At the r2SCAN meta-GGA level, tetragonal TiPd3Zn2 (space group P4/mmm, tetragonal) shows an electronic DOS in a window of about ±0.2 eV centered on the Fermi energy of 0.378 states/eV per atom, a spin polarization near E_F of 25.86 %, a largest local spin magnetic moment μ_spin of 0.678 Bohr magnetons, an unscreened plasma energy averaged over polarisation directions of 4.769 eV, an ab-plane unscreened plasma frequency of 4.522 eV and a c-axis Drude plasma frequency of 5.228 eV.

At the GGA-PBEsol level, tetragonal Ga3In2Bi5 (space group I-4m2, tetragonal) shows a single-crystal elastic constant C33 of 54.14 GPa, a single-crystal elastic constant C44 of 20.92 GPa, a ν_H of 0.319, a polycrystalline longitudinal sound velocity of 2.899 km/s, a transverse elastic wave velocity in the polycrystal of 1.495 km/s and an elastic Debye temperature θ_D of 153.6 K.

According to r2SCAN meta-GGA, orthorhombic YMoN3 (space group Ama2, orthorhombic) (+0.75% biaxial strain parallel to (010)) has a lowest optical-branch frequency at the BZ center (negative for an imaginary mode) of 72.30 cm-1, a mean electronic dielectric constant ε_∞ of 7.554 and a directionally averaged long-wavelength refractive index of 2.748.

At the r2SCAN meta-GGA level, tetragonal Ru2AlP (space group P4/mmm, tetragonal) shows an ab-plane ρ × λ of 13.17 10⁻¹⁶ Ω m² and a ρ × λ parallel to the c axis of 24.18 10⁻¹⁶ Ω m².

According to N12, cubic TiTa2Ru (space group F-43m, cubic) (at p = 9 GPa) has an electronic DOS in a window of about ±0.2 eV centered on the Fermi energy of 1.005 states/eV per atom and an average Fermi velocity of 4.524 10⁵ m/s.

According to PBEsol0, antiperovskite Mg3NAs (space group Pm-3m, cubic) (at p = 5 GPa) has a volume per atom of 13.9 Å3/atom.

According to r2SCAN meta-GGA, tetragonal Mg2SeTe (space group I-42d, tetragonal) (at p = 4.5 GPa) has a unit-cell edge length a of 6.027 Å, a lattice constant c of 12.00 Å, a theoretical density of 3.887 g/cm3, an average distance from each atom to its closest neighbor of 2.561 Å, a shortest Mg–neighbor distance in the first coordination shell of 2.512 Å and a first-shell Mg bond distance (max.) of 2.708 Å.

At the EAM (force field) level, tetragonal Zr8Co2FeNi (space group P422, tetragonal) (remark: doubtful: it relaxed to a cell whose proportions differ from the given one's by over 8%) shows a Hill shear modulus of 37.53 GPa, an E_VRH of 102.6 GPa, a single-crystal elastic constant C11 of 155.7 GPa, a single-crystal elastic constant C12 of 128.2 GPa, a single-crystal elastic constant C13 of 103.9 GPa and a single-crystal elastic constant C33 of 169.9 GPa.

At the DFT-LDA level, cubic NbMo7 (space group Im-3m, cubic) shows a theoretical energy band gap of 0.00 eV.

According to r2SCAN meta-GGA, cubic Ba2AlBiO6 (space group Fm-3m, cubic) has a theoretical density of 7.503 g/cm3, an average distance from each atom to its closest neighbor of 2.153 Å, a unit-cell edge length a of 8.128 Å and an average of the 6 shortest interatomic distances from the Al site of 1.953 Å.

At the HSE06 hybrid DFT level, tetragonal In4GaSb5 (space group I-4, tetragonal) shows a theoretical direct gap E_g,dir of 0.323 eV. Experimentally, Ga0.2In0.8Sb (alloy, F-43m) has a band gap of 0.23 eV (polycrystal, 300 K, electrical and optical).

According to PET-OMAD-S (machine-learned potential), orthorhombic AgRhSnS4 (space group Imma, orthorhombic) has a lowest optical-branch frequency at the BZ center (negative for an imaginary mode) of 67.92 cm-1, a directionally averaged lattice thermal conductivity κ_L at 300 K of 3.654 W/(m K) and a direction-averaged lattice contribution to the thermal conductivity at 300 K with every element isotopically pure of 3.683 W/(m K).

At the r2SCAN meta-GGA level, orthorhombic W5Au (space group Cmmm, orthorhombic) (in the Ta5Au lattice) shows an electronic DOS in a window of about ±0.2 eV centered on the Fermi energy of 0.545 states/eV per atom.

At the r2SCAN meta-GGA level, trigonal SnGeSi4 (space group P3m1, trigonal) (remark: without LO-TO splitting) shows a top zone-centre optical mode of 492 cm-1.

According to GGA-PBEsol, trigonal V3WSi2C2 (space group P3m1, trigonal) (remark: without LO-TO splitting) has a top zone-centre optical mode of 672 cm-1.

According to LAK, tetragonal InGaAsP (space group P-4m2, tetragonal) has a theoretical energy band gap of 1.30 eV.

According to HSE06 hybrid DFT, La2PdSi3 (space group Pmm2) has a volume per atom of 21.8 Å3/atom.

At the r²SCAN+SOC level, Ag8Al (space group I4/mmm) shows an electronic DOS in a window of about ±0.2 eV centered on the Fermi energy of 0.264 states/eV per atom.

At the GGA-PBEsol level, tetragonal ZrW2Mo5 (space group I4/mmm, tetragonal) (remark: without LO-TO splitting) shows a top zone-centre optical mode of 268 cm-1.

At the SevenNet-l3i5 (machine-learned potential) level, monoclinic PdSeO4 (space group C2/c, monoclinic) (uniaxial [100] strain of +1.2%) shows a volume per atom of 17.0 Å3/atom.

At the GGA-PBEsol level, tetragonal MgZr2Sn (space group I4/mmm, tetragonal) shows a lowest optical-branch frequency at the BZ center (negative for an imaginary mode) of 111.4 cm-1, a phonon-limited basal-plane resistivity at 300 K of 12.60 μΩ·cm, a c-axis electron-phonon resistivity at 300 K of 54.41 μΩ·cm, an electron-phonon coupling constant λ of 0.234 and a mean free path l_e of conduction electrons at 300 K of 10.75 nm.

At the rVV10 level, monoclinic AsFCl2 (space group Cm, monoclinic) (at p = 6 GPa) shows a first-shell Cl bond distance (max.) of 2.280 Å and a relative change in volume ΔV/V_0 of -20.91 %.

At the HSE06 hybrid DFT level, tetragonal Mg2In (space group I4/mmm, tetragonal) shows a theoretical energy band gap of 0.00 eV. When Mg2In (P-62m) is measured, the band gap is 0 eV (a metal, no gap).

At the PET-OMat-S (machine-learned potential) level, HfRhPtAl (space group I-4m2) shows a single-crystal elastic constant C44 of 70.02 GPa and a ν_H of 0.403.